Simulation summary

| Crystal | Space group | Case | Method | Remark | Result |
|---|---|---|---|---|---|
| bare Si0.5Ge0.5(100), with buckled dimers (p(2×2)) | - | etch step (*Ge)2(*SiCl)GeCl → the surface without it + GeCl2(g) (GeCl2 leaving, with its neighbour's Cl; once the site has reacted with 1 Cl2), 1.22 nm² cell | HSE06-D3(BJ)//r²SCAN+rVV10 | its k-points omit Γ, so the gap may be too wide; one random arrangement of the alloy; the saddle covers only part of the step; the saddle may be that of another motion | theoretical thin-slab energy gap at the reaction saddle point, taking surface states into account 0.93 eV |
| fluorinated anatase TiO2(101), with 10.3 F per nm² | - | ligand transfer F* + AlCl(CH3)2 → CH3* + AlFCl(CH3), which hands CH3 to a top Ti atom (originally bonded to 4 O and 2 F), 1.16 nm² cell | HSE06-D3(BJ)//r²SCAN+rVV10 | r2SCAN+rVV10 missed its lab check on barriers; a higher saddle may lie on the way; a more strongly bound state lies off this path; the path was followed in a higher electronic state | highest overall barrier between any state and a later state, with the desorption step counted 0.72 eV |
| 4H-silicon carbide | P6_3mc | chlorine atom occupying a carbon lattice site adjacent to an arsenic atom occupying a silicon lattice site, 4H polytype, charge +2, on the Si site with 4 C at 1.89 to 1.90 Å and the C site with 4 Si at 1.89 Å, atom: As with 3 C at 1.91 to 1.92 Å and 2 Si at 2.47 Å, part of the defect | r²SCAN ΔSCF | such values missed their lab check | As 3d binding energy minus that of arsenic substituting for silicon in charge state +1 -1.36 eV; initial-state contribution to the As 3d core-level shift relative to substitutional As on the Si site in charge state +1 -1.21 eV; final-state relaxation contribution to the As 3d BE shift (reference: As on the Si sublattice at charge +1) -0.15 eV |
| hydroxylated (0001) slab of wurtzite ZnO (bridging OH: 5.6 nm⁻²) | - | N atom (in C9H17N2Zr; bonded to 2 C and Zr, and to Zn of the surface; one of 2 alike) of the adsorbed product of the step O-H* + ZrCp(NMe2)3 → O-Zr(C5H5)(NMe2)2* + HNMe2, areal coverage of 0.92 per square nanometer | r²SCAN ΔSCF on r²SCAN+rVV10 geometries | its lab check passed, but had no case like this; the slab has an unscreened polarization field; the slab's own field lowers the top's lines by roughly 0.2 eV against the substrate's; the product may have lower forms | E_B(N 1s) (adsorbate-free surface E_vac = 0, calibrated to one experimental line) 400.95 eV |
| beta-silicon nitride | - | hafnium atom occupying a silicon lattice site adjacent to a carbon atom occupying a silicon lattice site, charge +1, spin 1/2, about C1 symmetry, nucleus: N with 2 Si at 1.70 to 1.71 Å and 1 Hf at 1.99 Å, 2.67 Å from the atom with the most spin | DD-PBE0 on HSE06 geometries | - | ¹⁴N isotropic hyperfine coupling constant 10.3 MHz; ¹⁴N dipolar HFCC A_dip (A∥ = A_iso + 2A_dip) 6.41 MHz; spin density integrated over the atom's Voronoi cell 0.114 electrons |
| bare Mo(110) | - | O atom (bonded to C and Ru) of intact adsorbed Ru(acac)3, coverage 0.65 per nm² | r²SCAN on r²SCAN+rVV10 geometries | partly dissociated, with a bond stretched by over 18%; at best metastable, as a reacted form is lower; a charge-transfer final state, so the main line may lie higher | atoms-in-molecules (AIM) charge on O with the core vacancy present and its charge counted -0.73 e; gain in QTAIM electron population of the adsorbate due to the core hole (exaggerates the charge transfer) 0.93 |
| hydroxylated rutile SnO2(110) (OH_t 4.7 nm⁻², OH_br 4.7 nm⁻²) | - | surface O atom (bonded to H and Sn, and to Zn of the adsorbate; 0.1 Å above the adsorbate-free surface's top heavy atom; one of 2 alike) beside the adsorbed product of the step O-H* + O-ZnEt* → (O)2Zn* + C2H6 (earlier: ZnEt2 binds at O-H and loses Et as C2H6), areal coverage of 0.78 per square nanometer | r²SCAN ΔSCF on r²SCAN+rVV10 geometries | its lab check passed, but had no case like this; the product may have lower forms | E_B(O 1s) (adsorbate-free surface E_vac = 0, calibrated to one experimental line) 537.31 eV; O 1s relative binding energy (substrate line set to zero) 1.31 eV; initial-state contribution to the O 1s core-level shift relative to the substrate peak 0.27 eV; final-state (screening) contribution to the O 1s binding energy shift from the substrate line 1.04 eV |
| Ga-Zn-O in the amorphous phase (Ga:Zn at. ratio 1:2) | - | Ga atom (with a share of the trapped electrons; neighbours O at 1.83, 1.89 and 1.90 Å; nearest metal Zn at 2.58 Å; 1.59 Å from the defect) at an O vacancy (charge 0; the missing O was bonded to 1 Ga and 2 Zn; nearest metals Zn at 1.3 Å, Ga at 1.6 Å, Zn at 1.7 Å, Zn at 3.4 Å and Ga at 3.5 Å) | LAK ΔSCF on r²SCAN geometries | not checked against measurements; a learned potential made the glass | ΔE_B(Ga 2p) with respect to the pristine-film Ga average -0.48 eV |